| formula | space group | theory | result |
|---|---|---|---|
| Sr3ZrSe5 | #12 | r²SCAN | ΔH_f -2.08 eV per atom |
| BaCu4N2 | #2 | r²SCAN | density ρ 6.62 g/cc; energy above the lowest-energy combination of other phases 135 meV atom⁻¹; cohesive energy 4.04 eV per atom; total DOS at the Fermi energy 0.27 per eV per atom |
| W4Tc | R-3m | r²SCAN | elastic shear modulus 154 GPa; elastic modulus 399 GPa |
| InAl(BO3)2 | #148 | r²SCAN | orientationally averaged coefficient of linear thermal expansion α_L at 300 K from fully quasiharmonic r²SCAN calculations 5.5 ppm/K; percentage of the positive CTE contribution offset by negative-Grüneisen modes at 300 K (r2SCAN) 0.00 %; lowest principal thermal expansivity at 300 K from r²SCAN 2.9 ppm/K; highest linear thermal expansivity over all directions at 300 K from r2SCAN 10.4 ppm/K |
| Nb5Fe3 | #229 | r²SCAN | maximum on-site magnetic moment 2.22 μB; net magnetization 0.35 T; Fermi-level spin polarization magnitude 25 %; energetic preference for ferromagnetism over the lowest-lying alternative ordering 23 meV per magnetic atom |
| LiCuTe | #129 | an optimally tuned hybrid (PBE-based) | tuned percentage of short-range HF exchange 31.1 %; spread of the Wannier function used for tuning 3.15 Å² |
| Ta2Te5 | #12 | r2SCAN+rVV10 | ΔH_f -0.34 eV per atom |
| Cu3CdSbS5 | #143 | r2SCAN+rVV10 | mean atomic volume 20.2 A^3/atom |